First-principles data

PBE+D3 run on GeSiN2O (Cm, no. 8) (remark: doubtful: it includes the strain energy of another functional's geometry) finished: energy relative to the P21 order = 1.654 meV/atom
SCAN run on ordered Si0.5Ge0.5O2 (P1, no. 1), P1-type order, 62% pairs of dissimilar atoms (remark: doubtful: it includes the strain energy of another functional's geometry) finished: energy relative to the P21 order = -13.71 meV/atom